Calculated properties

We ran WC on Ti4Si3Ge [P2/m] and found that its density of states within about 0.2 eV of the Fermi level is 0.537 states/eV per atom.